First-principles data

r²SCAN+rVV10 predicts that Pu2GaCsCl8 (P2/m) has a calculated band gap of 0.8 eV.

DFT-HSE06 predicts that Y2CO (R-3m) has a calculated band gap of 0.4 eV.

DFT-HSE06 gives C15H12ClF2N3O3 (P-1) a calculated band gap of 2.4 eV.

DFT-HSE06 gives IrAgSr2O6 (P-1) a calculated band gap of 1.4 eV.

r²SCAN+rVV10 gives LuSbI6 (C2) a calculated band gap of 2.6 eV.

DFT-r2SCAN predicts that AlMoV2 (P4/mmm) has a calculated band gap of 0.0 eV.

DFT-HSE06 predicts that C5H5N2NaO4 (P-1) has a calculated band gap of 2.6 eV.

DFT-HSE06 gives YAl2CmO6 (Imm2) a calculated band gap of 5.0 eV.

DFT-HSE06 predicts that Cs3Pr(PO4)2 (P-3m1) (remark: 4f levels left out) has a calculated band gap of 6.3 eV.

DFT-r2SCAN gives Al16Ir7Zr6 (Fm-3m) a calculated band gap of 0.0 eV.

DFT-HSE06 predicts that PbN2Br2 (C2/m) has a calculated band gap of 3.6 eV.

DFT-HSE06 gives CrPaZrO6 (P-31c) a calculated band gap of 3.5 eV.

DFT-HSE06 predicts that ReRbCsS4 (P21/m) has a calculated band gap of 0.7 eV.

DFT-HSE06 predicts that Mn3VS6 (R3) has a calculated band gap of 0.0 eV.

DFT-r2SCAN predicts that AgPd6Ba2B (R-3m) has a calculated band gap of 0.0 eV.

DFT-r2SCAN gives CoY6S5 (C2/m) a calculated band gap of 0.0 eV.

r²SCAN+rVV10 gives Pb5SrSe6 (C2/m) a calculated band gap of 1.1 eV.

DFT-HSE06 predicts that Cu2LiF5 (Cmcm) has a calculated band gap of 4.7 eV.

DFT-HSE06 predicts that MnLa3S6 (Cmc21) has a calculated band gap of 0.6 eV.

DFT-HSE06 gives CrAg5Br8 (Cmmm) a calculated band gap of 1.7 eV.

DFT-HSE06 gives AuSeO4 (P-1) a calculated band gap of 1.1 eV.

DFT-r2SCAN gives AgZnScF6 (P-31c) a calculated band gap of 3.2 eV.

DFT-HSE06 predicts that LaY2As3 (P-3m1) has a calculated band gap of 0.0 eV.

r²SCAN+rVV10 predicts that GaHgAgBr4 (I-4) has a calculated band gap of 1.9 eV.